First-principles data

* nickel hexafluorosilicate (R-3, No. 148): r2SCAN+U minimum silicon–fluorine bond distance d_min 1.69 Å, minimum nickel–fluorine bond distance d_min 2.01 Å
* Cu2SiO3 (Imm2, No. 44): DFT (r2SCAN) minimum silicon–oxygen bond distance d_min 1.62 Å, minimum copper–oxygen bond distance d_min 1.95 Å
* magnesium boron nitride (P4/mmm, No. 123): DFT (r2SCAN) minimum boron–nitrogen bond distance d_min 1.34 Å, minimum magnesium–nitrogen bond distance d_min 2.02 Å
* WMoSe4 (Cmm2, No. 35): r2SCAN+rVV10 minimum tungsten–selenium bond distance d_min 2.52 Å, minimum molybdenum–selenium bond distance d_min 2.53 Å
* Ba2SrSc2O6 (I4/mmm): DFT (r2SCAN) minimum scandium–oxygen bond distance d_min 1.97 Å, minimum strontium–oxygen bond distance d_min 2.63 Å, minimum barium–oxygen bond distance d_min 2.67 Å
* marcasite-type ruthenium ditelluride (Pnnm, No. 58): DFT (r2SCAN) minimum ruthenium–tellurium bond distance d_min 2.64 Å
* NaZn(CO3)(OH) (Pc): DFT (r2SCAN) minimum hydrogen–oxygen bond distance d_min 0.98 Å, minimum carbon–oxygen bond distance d_min 1.28 Å, minimum zinc–oxygen bond distance d_min 1.91 Å, minimum sodium–oxygen bond distance d_min 2.37 Å
* tetragonal BaZn2As2: DFT (r2SCAN) minimum zinc–arsenic bond distance d_min 2.56 Å, minimum barium–arsenic bond distance d_min 3.47 Å
* diindium pentatelluride (C2/m, No. 12): r2SCAN+rVV10 minimum indium–tellurium bond distance d_min 2.74 Å, nearest-neighbour spacing d(Te–Te) 3.04 Å
* Ag2Cu2TiS4 (I-42m, No. 121): DFT (r2SCAN) minimum titanium–sulfur bond distance d_min 2.29 Å, minimum copper–sulfur bond distance d_min 2.32 Å, minimum silver–sulfur bond distance d_min 2.57 Å
* YCu2InO4 (P-3m1): DFT (r2SCAN) minimum copper–oxygen bond distance d_min 1.81 Å, minimum indium–oxygen bond distance d_min 2.22 Å, minimum yttrium–oxygen bond distance d_min 2.25 Å
* Gd2W4O15 (P2_1/c, No. 14): DFT (r2SCAN) minimum tungsten–oxygen bond distance d_min 1.76 Å, minimum gadolinium–oxygen bond distance d_min 2.30 Å